DFT results

GaN(10-10) with each surface Ga terminated by one F and each surface N by one H, etch step *GaF + HCl(g) → *GaF-Cl + H (on 1 N) (HCl splitting its H-Cl bond), cell area 0.99 nm² / r2SCAN+rVV10 / bond length d_Ga–Cl in the product for the bond formed in the reaction 2.15 angstrom